Computed values

SrB2S4 [I4/m, #87]
functional: r²SCAN
hole effective mass (harmonic mean over directions): 0.952 m0
G_VRH: 14.19 GPa
Young's modulus (Voigt–Reuss–Hill average): 37.39 GPa
energy relative to the R-3 phase: 52.37 meV per atom
Hill-averaged Poisson ratio: 0.318